Calculated properties

OH on Mo(110) with 5.3 preadsorbed Br atoms per nm² (1.12 nm² cell) was studied in r2SCAN+rVV10//rev-vdW-DF2 (remark: the same calculation in rev-vdW-DF2 missed its lab check on clean surfaces), where its formation energy (reference species: H₂O(g), H₂(g)) equals -1.17 eV and its shift in adsorption energy vs. the clean surface (positive if weaker) equals 0.39 eV.